Calculated properties

Within DFT (PBEsol), SrCaSn2Te3S (Pm) is found to have a formation enthalpy of -1.00 eV/atom.
TiPdCu (I4mm) was studied in PET-MAD-S 1.6 (machine-learned potential), where its volume per atom equals 14.2 Å^3/atom.
Co2Al2PbSi (Imma) (in the Co2Al2SiGe lattice) was studied in DFT-LDA, where its electronic DOS in a window of about ±0.4 eV centered on the Fermi energy equals 0.508 states/eV per atom.
Within DFT (r2SCAN), BaZn3Si (R3m) (in the BaAu3Si lattice) (remark: doubtful) is found to have an electronic DOS in a window of about ±0.2 eV centered on the Fermi energy of 0.533 states/eV per atom.
Within DFT (PBEsol), HfRuVN3 (Imm2) (remark: without LO-TO splitting) is found to have a highest phonon wavenumber at q = 0 (without LO–TO splitting) of 638 1/cm.
Sr2TeBr2 (R-3m) (+0.75% uniaxial strain parallel to [0001]) was studied in HSE06+BSE, where its binding energy Eb of the lowest-energy direct exciton equals 0.449 eV, its lowest optically allowed excitonic transition energy equals 3.488 eV and its refractive index at λ = 589 nm from the Bethe–Salpeter equation equals 2.207.
W3N (P6322) was studied in HSEsol, where its electronic DOS in a window of about ±0.2 eV centered on the Fermi energy equals 0.392 states/eV per atom.
zinc germanium nitride (ZnGeN2) (R-3m) (-1% (10-10) biaxial strain) was studied in DFT (r2SCAN), where its a equals 2.962 Å, its c equals 14.94 Å, its mass density equals 7.343 g cm⁻³, its avg. NN distance rNN equals 2.061 Å, its shortest center-to-vertex distance in the Ge coordination polyhedron equals 2.016 Å and its maximum first-shell Ge–neighbour separation r_max equals 2.041 Å.
Sn6Se2Te3S (C2) was studied in DFT (r2SCAN) (remark: without LO-TO splitting), where its highest phonon wavenumber at q = 0 (without LO–TO splitting) equals 191 1/cm.
Within DFT (PBEsol), Mo3NbN4 (I4/mmm) is found to have a formation enthalpy of -0.46 eV/atom.
Within DFT (PBEsol), ScSi2TaO8 (I-4m2) is found to have a formation enthalpy of -3.04 eV/atom.
Within rVV10, Ir3P3I5Cl (P31m) is found to have a bulk elastic modulus of 44 GPa.